Calculated properties

Sb2Sr2Zn (space group Cmc21, #36) by r2SCAN+rVV10 and r2SCAN -> stiffness coefficient c11 87.3 GPa, stiffness coefficient c12 28.7 GPa, stiffness coefficient c13 27.5 GPa, stiffness coefficient c22 65.7 GPa, stiffness coefficient c23 27.2 GPa, stiffness coefficient c33 41.5 GPa
InLa3O6 (space group Cmc21, #36) by r2SCAN meta-GGA -> stiffness coefficient c44 38.1 GPa, stiffness coefficient c55 37.1 GPa, stiffness coefficient c66 36.0 GPa
beta-silver gallium oxide by r2SCAN meta-GGA -> stiffness coefficient c11 114 GPa, stiffness coefficient c12 98.2 GPa, stiffness coefficient c13 104 GPa, stiffness coefficient c22 183 GPa, stiffness coefficient c23 112 GPa, stiffness coefficient c33 139 GPa
ordered Mg0.75Cd0.25S (space group P-43m, #215) by r2SCAN meta-GGA -> stiffness coefficient c11 74.6 GPa, stiffness coefficient c12 52.8 GPa, stiffness coefficient c44 30.0 GPa
Ca4HoO(BO3)3 (space group Cm) by r2SCAN meta-GGA -> stiffness coefficient c11 184 GPa, stiffness coefficient c12 72.1 GPa, stiffness coefficient c13 85.9 GPa, stiffness coefficient c22 188 GPa, stiffness coefficient c23 72.5 GPa, stiffness coefficient c33 171 GPa
ordered Cd0.5Zn0.5Te (space group R3m, #160) by r2SCAN+rVV10 and r2SCAN -> stiffness coefficient c11 72.6 GPa, stiffness coefficient c12 32.8 GPa, stiffness coefficient c13 30.7 GPa, stiffness coefficient c33 84.0 GPa, stiffness coefficient c44 15.5 GPa, stiffness coefficient c14 -6.3 GPa
La3Ga5ZrO14 (space group P321) by r2SCAN meta-GGA -> stiffness coefficient c11 183 GPa, stiffness coefficient c12 101 GPa, stiffness coefficient c13 100 GPa, stiffness coefficient c33 254 GPa, stiffness coefficient c44 49.1 GPa, stiffness coefficient c14 -7.0 GPa
AlInS3 (space group Cmc21, #36) by r2SCAN+rVV10 and r2SCAN -> stiffness coefficient c11 112 GPa, stiffness coefficient c12 22.7 GPa, stiffness coefficient c13 48.0 GPa, stiffness coefficient c22 45.6 GPa, stiffness coefficient c23 11.8 GPa, stiffness coefficient c33 172 GPa
Be4CdTe5 (space group I-4m2, #119) by r2SCAN+rVV10 and r2SCAN -> stiffness coefficient c11 106 GPa, stiffness coefficient c12 20.2 GPa, stiffness coefficient c13 40.9 GPa, stiffness coefficient c33 94.4 GPa, stiffness coefficient c44 37.4 GPa, stiffness coefficient c66 23.2 GPa
BO3Sb (space group Cc, #9) by r2SCAN+rVV10 and r2SCAN -> stiffness coefficient c44 20.0 GPa, stiffness coefficient c55 26.6 GPa, stiffness coefficient c66 29.6 GPa, stiffness coefficient c15 -10.0 GPa, stiffness coefficient c25 -1.1 GPa, stiffness coefficient c35 2.5 GPa
Ag2SSe2Te (space group Cc, #9) by r2SCAN+rVV10 and r2SCAN -> stiffness coefficient c11 43.6 GPa, stiffness coefficient c12 25.4 GPa, stiffness coefficient c13 9.6 GPa, stiffness coefficient c22 73.1 GPa, stiffness coefficient c23 22.4 GPa, stiffness coefficient c33 29.7 GPa
BaGeSe2 (space group Pmc21) by r2SCAN+rVV10 and r2SCAN -> stiffness coefficient c11 59.7 GPa, stiffness coefficient c12 30.3 GPa, stiffness coefficient c13 22.5 GPa, stiffness coefficient c22 59.4 GPa, stiffness coefficient c23 25.9 GPa, stiffness coefficient c33 75.4 GPa
FeNiSb2Ti2 (space group R3m, #160) by r2SCAN meta-GGA -> stiffness coefficient c11 249 GPa, stiffness coefficient c12 94.4 GPa, stiffness coefficient c13 95.1 GPa, stiffness coefficient c33 253 GPa, stiffness coefficient c44 85.0 GPa, stiffness coefficient c14 9.5 GPa
BiScTe3 (space group R3m, #160) by r2SCAN+rVV10 and r2SCAN -> stiffness coefficient c11 72.0 GPa, stiffness coefficient c12 20.3 GPa, stiffness coefficient c13 16.5 GPa, stiffness coefficient c33 43.6 GPa, stiffness coefficient c44 18.2 GPa, stiffness coefficient c14 -7.2 GPa
B3InO6 (space group C2, #5) by r2SCAN meta-GGA -> stiffness coefficient c44 6.3 GPa, stiffness coefficient c55 12.4 GPa, stiffness coefficient c66 74.5 GPa, stiffness coefficient c15 -13.4 GPa, stiffness coefficient c25 -13.5 GPa, stiffness coefficient c35 -25.2 GPa
CrNb3O24P6 (space group R3, #146) by r2SCAN+U and HSE06 -> stiffness coefficient c11 143 GPa, stiffness coefficient c12 27.0 GPa, stiffness coefficient c13 50.1 GPa, stiffness coefficient c33 70.8 GPa, stiffness coefficient c44 53.6 GPa, stiffness coefficient c14 -10.7 GPa